{"formula": "triclinic C15H13Cl2NO2", "sg": "P-1, #2", "xc": "r2SCAN+rVV10", "mean atomic volume [Å^3/atom]": 9.9}